tetragonal Sc<sub>5</sub>In<sub>4</sub>Sn (P4/mmm) by OFR2 (remark: doubtful: it includes the strain energy of another functional's geometry) -> ΔH<sub>f</sub> -0.51 eV/atom
rhombohedral CaYB<sub>2</sub>Se<sub>6</sub> (R-3) by WC (remark: doubtful: it includes the strain energy of another functional's geometry) -> ΔH<sub>f</sub> -0.74 eV/atom
trigonal Cd<sub>3</sub>SeTe<sub>2</sub> (P-3m1) by vdW-DF3-opt2 -> ΔH<sub>f</sub> -0.33 eV/atom
tetragonal Hf<sub>3</sub>Si<sub>2</sub> (P4/mbm) by optB86b-vdW -> ΔH<sub>f</sub> -0.81 eV/atom
tetragonal LaAuIn<sub>5</sub> (P4/mmm) by BEEF-vdW -> ΔH<sub>f</sub> -0.32 eV/atom
monoclinic ScAsO<sub>4</sub> (P2<sub>1</sub>/c) by DFT-LDA (remark: doubtful: it includes the strain energy of another functional's geometry) -> ΔH<sub>f</sub> -2.51 eV/atom
tetragonal InAlPAs (I4<sub>1</sub>md) by DFT (PBEsol) -> ΔH<sub>f</sub> -0.13 eV/atom
monoclinic Y<sub>2</sub>Mn<sub>2</sub>Ga<sub>2</sub>Si (C2/m) by r2SCAN meta-GGA -> ΔH<sub>f</sub> -0.26 eV/atom
rhombohedral ordered In<sub>0.5</sub>Ga<sub>0.5</sub>P (R3m), R3m order with 12% unlike pairs by PET-MAD-S 1.6+D3(BJ) (machine-learned potential) -> ΔH<sub>f</sub> -0.40 eV/atom
Rb2NbBr4I2 (I4/mmm) by r2SCAN meta-GGA -> ΔH<sub>f</sub> -1.49 eV/atom
orthorhombic SrHgSn<sub>2</sub> (Cmcm) by AM05 (remark: doubtful: it includes the strain energy of another functional's geometry) -> ΔH<sub>f</sub> -0.44 eV/atom
monoclinic RbNaZnTe<sub>2</sub> (C2/c) by MACE-MPA-0 (machine-learned potential) -> ΔH<sub>f</sub> -0.81 eV/atom